Simulation summary

Within r²SCAN + harmonic transition-state theory, a Si dangling bond (backed by three C) near the interface of SiO2 on the polar faces of 4H-SiC (0.8 Å into the 4H-SiC from interface 1, the Si face, (0001), of 4H-SiC against SiO2, total charge -1, reaction: Si-H + H in a bond of the channel → bare Si + H2) (remark: one path at one site in one model; the bonds that change differ from those named; an end point may not be fully relaxed; more than one step, with one saddle converged; the reactants have a lower arrangement; only H's modes are counted; no tunnelling; the same calculation in HSE06 missed its lab check) is found to have a forward kinetic isotope effect, k_H/k_D, at 125 °C of 2.9 and a forward kinetic isotope effect, k_H/k_D, at 400 °C of 2.0.

Within scalar-relativistic ωB97M-V, a free pair of neutral titanium and chromium atoms (lowest state found, referenced to the free atoms) (remark: not checked against measurements) is found to have an interaction potential at an internuclear distance of 0.5 Å of 1000.0 eV, an interaction potential at an internuclear distance of 0.6 Å of 528.1 eV, an interaction potential at an internuclear distance of 0.7 Å of 282.5 eV, an interaction potential at an internuclear distance of 0.8 Å of 157.8 eV, an interaction potential at an internuclear distance of 0.9 Å of 90.92 eV and an interaction potential at an internuclear distance of 1 Å of 53.29 eV.

substitutional tungsten on an tantalum site in a-Ta₄N (avg. over sites) was studied in RPBE on r²SCAN geometries (remark: not checked against measurements; a learned potential made the glass), where its E_sub with μ_W and μ_Ta set to the bulk elements equals 0.49 eV.

Silver substituting for zirconium in tetragonal zirconium dioxide was studied in HSE06 hybrid DFT (remark: less sure for a partly filled d or f shell; the host's gap may be too narrow), where its trap level E_t − E_v (1−/2−) equals 1.76 eV, its trap depth E_c − E_t (1−/2−) equals 3.98 eV, its trap level E_t − E_v (2−/3−) equals 2.41 eV and its trap depth E_c − E_t (2−/3−) equals 3.33 eV.

Within r²SCAN on HSE06 geometries, iron at an interstitial site in alpha-aluminum oxide in R3̄c (charge -1, spin 1/2, about C1 symmetry, nucleus: O with 3 Al at 1.73 to 1.87 Å, 2.77 Å from the atom with the most spin) (remark: this charge is never the stable one) is found to have a net unpaired spin inside the atomic Voronoi polyhedron of -0.032 electrons.

a slab model of the orthorhombic Pbcn Hf₀.₅Zr₀.₅O₂ (001) surface (free-standing, 6 cation layers) (indexed with a = 5.0 Å, b = 5.7 Å, c = 5.2 Å, alternating Hf/Zr layers, no adsorbates) was studied in r²SCAN+rVV10 (remark: not checked against measurements), where its effective coordination number (ECoN) of cation layer 1, counted from the surface (average of the two surfaces) equals 4.6, its effective coordination number (ECoN) of cation layer 2, counted from the surface (average of the two surfaces) equals 5.8 and its effective coordination number (ECoN) of cation layer 3, counted from the surface (average of the two surfaces) equals 5.8.

the aqueous cleavage of the Si-Si bond of Si(BH3⁻)(SiH3)(OH)-SiH3 (a cluster model of silicon with boron) by water (direct pathway with no adduct intermediate, in pure water, 3 extra water molecules treated explicitly) was studied in r²SCAN-D4/SMD//B3LYP-D4 (remark: this method missed its lab check), where its Δ‡G at 25 °C (greatest increase from the reactants or any preceding local minimum) equals 113.3 kJ/mol and its log10 of the Eyring rate constant per bond (s⁻¹) in pure water at 25 °C equals -7.1.

Within r2SCAN meta-GGA, a Ga atom (bonded to 4 O; 3.33 Å from the defect) at an O vacancy (charge +2; the missing O was bonded to 1 In, 1 Ga and 1 Zn; nearest metals Zn at 1.9 Å, In at 2.2 Å, Ga at 2.5 Å, Ga at 3.2 Å and Ga at 3.3 Å) in low-density amorphous structure of InGaZnO₄ at 4.75 grams per cubic centimetre (remark: such values missed their lab check; a learned potential made the glass) is found to have a NQCC C_Q for Ga-71 of 29.1 MHz and a η (EFG) of 0.65.

Within r²SCAN-D4//ωB97X-D3(BJ), the gas-phase dissociation SiH3(StBu) → SiH2(StBu) + H (remark: not checked against measurements) is found to have a ΔE_diss(0 K) of 3.57 eV.

An O atom (bonded to 2 In and 1 Ga; 2.72 Å from the defect) at an O vacancy holding two H (charge 0; as two H on metals; the missing O was bonded to 2 In and 1 Ga; nearest metals Ga at 1.8 Å, In at 2.1 Å, In at 2.4 Å, Ga at 3.4 Å and Zn at 3.5 Å) in amorphous In-Ga-Zn oxide (In:Ga:Zn = 3:1:2) was studied in r2SCAN meta-GGA (remark: not checked against measurements; a learned potential made the glass; with the core hole its sign may differ), where its initial-state chemical shift of the O 1s binding energy from its mean in the defect-free film equals -0.17 eV and its O 1s binding energy shift in the initial-state approximation, relative to the same atom without the defect equals -0.18 eV.

Tungsten at an interstitial site in silicon (Si) was studied in r²SCAN with HSE06 band edges (remark: a lower state may be missing; a charge may not be stable), where its highest stable charge state equals 2 e.

The etch step *Hf + *OH + HCl(g) → *Hf-Cl + H2O(g) (HCl turning OH into H2O; once the site has reacted with 1 HCl) on bare monoclinic HfO2(-111) (1.31 nm² cell) was studied in HSE06-D3(BJ)//r²SCAN+rVV10 (remark: not checked against measurements; a barrierless path may exist; other bonds change too), where its effective barrier including desorption, defined as the largest rise from any state to a later state equals 0.65 eV.

Within LAK on r²SCAN geometries, a Ga atom (bonded to 4 O at 1.81 to 1.89 Å) in amorphous Ga-Zn oxide (Ga:Zn = 5:1) (defect-free, quenched sample 1) (remark: such values missed their lab check; a learned potential made the glass) is found to have a NQCC C_Q for Ga-71 of 22.9 MHz.

rock salt AlN with Ca on 12.5% of the cation sites and Hf on 12.5% of the cation sites (stress-free, one quasi-random Al36Ca6Hf6N48 cell) was studied in r²SCAN+rVV10, where its effective number of nearest neighbors of N equals 5.4 and its average bond length of N equals 2.085 Å.

Within harmonic transition-state theory on optB88-vdW//rev-vdW-DF2, the dissociation of adsorbed SiH₃OH into adsorbed SiH₃ and OH on the Si-terminated Mo₃Si(110) surface (remark: the same calculation in rev-vdW-DF2 missed its lab check on barriers) is found to have a log10 of the forward rate constant in s⁻¹ at 200 °C of 9.1, a log10 of the forward rate constant in s⁻¹ at 300 °C of 9.7, a log10 of the forward rate constant in s⁻¹ at 400 °C of 10.2, a log10 of the reverse rate coefficient in s⁻¹ per surface site at 300 °C, for unit coverages of the reacting species of 11.1 and a log10 of the reaction probability per gas-surface collision at 300 °C of 0.0.

Within rev-vdW-DF2, Co_2 on single-layer WSe₂ (no chemical reaction with the support) (remark: the same calculation in r2SCAN+rVV10 missed its lab check; an atom lies within the surface; rests on an intact structure that is metastable against reacting with the surface; the flat form isn't level) is found to have an energy of the heaped or upright form less the flat-lying form of 0.69 eV.

Within HISS + transition-state theory with r²SCAN prefactors, an O vacancy occupied by a single H atom in a-Ga₂O₃ (mean of the values at the individual sites) (remark: a learned potential made the glass; not checked against measurements) is found to have a log10(k/s⁻¹) for the lowest-barrier M–H → hydroxyl conversion at 100 °C, q = +1 of -6.5, a log10(k/s⁻¹) for the lowest-barrier M–H → hydroxyl conversion at 250 °C, q = +1 of -0.9 and a log10(k/s⁻¹) for the lowest-barrier M–H → hydroxyl conversion at 400 °C, q = +1 of 2.2.

Within binary-encounter-Bethe (BEB) theory on Hartree-Fock orbitals with an ωB97M-V threshold, gaseous SiHCl (name: chlorosilylene) is found to have a peak total electron-impact ionisation cross-section of 7.20 Å².

gaseous Mo(SiH3O)2I2 was studied in ωB97M-V//ωB97X-D3(BJ) (remark: the singlet is spin-contaminated, so the true gap may be twice this), where its E(singlet) − E(triplet) equals 28.8 kJ/mol.

the CCHCH₂CCCH₂CH₂CO* + O* → CCHCHCCCH₂CH₂CO* + OH* step on the (0001) surface of Ru was studied in RPBE//rev-vdW-DF2 (remark: not checked against measurements), where its surface reaction energy ΔE, each adsorbate in its own cell equals 0.58 eV.

Within ωB97M-V//ωB97X-D3(BJ), the ionizing collision of an electron with a free GeCl₂(OH) molecule producing GeCl(OH) + Cl⁺ + 2e (remark: not checked against measurements) is found to have a thermochemical threshold E_th(0 K) of 14.75 eV.

A surface Cu atom (bonded to 9 Cu, and to Cl of the adsorbate; level with the adsorbate-free surface's top heavy atom; one of 9 alike) beside the adsorbed product of the step MoCl3* → MoCl2* + Cl* (earlier: MoCl5 dissociates at its bond to Cl, then the fragment gives Cl to the face) on bare Cu(111) surface (surface coverage 1.14 nm⁻²) was studied in PBEsol ΔSCF on r²SCAN+rVV10 geometries (remark: its lab check passed, but had no case like this; the product may have lower forms), where its Cu 2p3/2 BE (vs. E_F, one-point calibration to experiment) equals 932.64 eV and its Cu 2p3/2 relative binding energy (substrate line set to zero) equals -0.17 eV.

Within r²SCAN+rVV10, tetragonal (P42/nmc) HfO2 with Mg on 3.12% of the cation sites and compensating vacancies on 1.56% of the O sites (clamped to the polar phase's (001) plane at +1% biaxial strain, in its own lowest orientation, one quasi-random Hf31MgO63 cell) (remark: the tetragonal cell is distorted, and is tetragonal only on average) is found to have a mass density of 10.131 g/cm³ and an effective polar phonon frequency of 252 cm⁻¹.

Within transition-state theory on HSE06-D3(BJ)//r²SCAN+rVV10, the reaction Mo(CO)6 → Mo(CO)5* + CO at a full inhibitor layer of butylamine (bound by BuNH2 → C4H11N*; 1.7 per nm²), less one molecule per cell, on amorphous Si₃N₄ with 4.3×10¹⁴ cm⁻² NH₂ and 4.3×10¹⁴ cm⁻² NH (1.16 nm² surface unit cell, gas-phase pressure of 10 Pa) (remark: not checked against measurements; its edge-sharing tetrahedra may be unusually reactive; one patch of a glass that a learned potential made; the slab has a lower form; with estimated vibrations) is found to have a common logarithm of the net per-site reaction rate in s⁻¹ at 150 °C, competition from other reactions ignored of -7.2, a common logarithm of the net per-site reaction rate in s⁻¹ at 250 °C, competition from other reactions ignored of -5.9 and a common logarithm of the net per-site reaction rate in s⁻¹ at 350 °C, competition from other reactions ignored of -5.0.

gaseous Hf(MeCp) (name: (methylcyclopentadienyl)hafnium) was studied in ωB97M-V//ωB97X-D3(BJ), where its ground-state spin multiplicity (2S + 1) equals 2.

Within r²SCAN+rVV10, the band of the Si-O stretch of OH bonded to Hf and Si (mixed with the motion of the slab's own bonds; one mode per cell) at the reacting site before the step Hf-O-H* + SiH3(NiPr2) → Hf-O-SiH3* + HNiPr2 (earlier: HfCl4 binds at O-H and loses Cl as HCl, then H2O replaces the grafted group's Cl with OH, releasing HCl (three times)) on hydroxylated α-cristobalite SiO₂(101) (single silanols, 4.9 OH/nm²) (cell area 1.6 nm²) (remark: such values missed their lab check in r2SCAN+rVV10) is found to have a wave number (harmonic) of 857 cm⁻¹.

cyclo[CCH2CH2CH(O)CHCH2CH2CH] adsorbed on Rh(111) was studied in RPBE//rev-vdW-DF2 (remark: the same calculation in rev-vdW-DF2 missed its lab check), where its energy of formation from H₂O(g), CH₄(g) and H₂(g) equals 10.63 eV.

the aqueous equilibrium [Ti(C6H4O2)(OH)2(H2O)2] + C6H6O2 ⇌ [Ti(C6H4O2)2(H2O)2] + 2 H2O (ligand, in any protonation state: catecholate) was studied in PBE0-D3(BJ)/SMD//B3LYP-D4 with 12 explicit outer waters (remark: not checked against measurements, and ωB97M-V/SMD's mean absolute error on binding constants is 1.8 log units), where its log K at 25 °C equals 7.4.

Within optB88-vdW//rev-vdW-DF2, SiH₂CH₃_ads on tungsten (110) (remark: the same calculation in rev-vdW-DF2 missed its lab check) is found to have an energy of formation from CH₄(g), SiH₄(g) and H₂(g) of -2.04 eV.

A Si atom (in C3H9Si; bonded to 3 C, and to N of the surface) of the adsorbed product of the step SiMe3Cl → SiMe3* + Cl* on bare TiN(100) surface (surface coverage 0.86 nm⁻²) was studied in r²SCAN+rVV10 (remark: the product may have lower forms), where its minimum bond distance r_min(Si–C) equals 1.87 Å, its largest bonded Si–C distance equals 1.89 Å, its adsorbate–surface Si–N bond length equals 1.76 Å and its height h above the top non-H atom of the adsorbate-free slab equals 2.0 Å.

Within detailed balance with unit sticking on r²SCAN+rVV10//rev-vdW-DF2, HI adsorbed on Si-terminated tetragonal MoSi2(112) (remark: the same calculation in rev-vdW-DF2 missed its lab check on binding energies; some starts fell apart, so it may be short-lived) is found to have a log10 of the desorption rate constant in s⁻¹ at 200 °C of 11.4, a log10 of the desorption rate constant in s⁻¹ at 300 °C of 11.9 and a log10 of the desorption rate constant in s⁻¹ at 400 °C of 12.2.

Within ωB97X-D3(BJ), the gas-phase ligand exchange Ir(EtCp)(chd) + AlH3 → IrH(chd) + AlH2(EtCp) (chd: 1,3-cyclohexadiene) is found to have a TS entropy at 298 K and 1 bar relative to separated reactants (singlet pathway, step 1 of 2) of -154.9 J/(mol K) and a zero-point vibrational energy (ZPVE) of the transition state relative to the separated reactants for singlet step 1 of 2 of 5.4 kJ/mol.